{"compound": "Mg₃STe₂", "space_group": "#44", "method": "EV93", "hole conductivity effective mass (directional harmonic mean) [mₑ]": 0.745}
{"compound": "YAuO₂", "space_group": "#194", "method": "HSE06@PBE", "theoretical min. direct gap [eV]": 3.407}
{"compound": "InBi4Se7", "space_group": "P-3m1", "method": "HSE06", "remark": "doubtful: it includes the strain energy of another functional's geometry", "enthalpy of formation [eV/atom]": -0.37}
{"compound": "CuIn₂PSe₂", "space_group": "#119", "method": "LDA", "enthalpy of formation [eV/atom]": -0.35}